How well do first-principles methods describe Nd3CuSnS7 (P63)?

Density. Calculations give 5.12 g/cm³ with HSE06, 5.08 g/cm³ with r2SCAN and 5.35 g/cm³ with PBEsol. Experiment gives 5.267 g/cm³ (hexagonal, calculated from X-ray cell).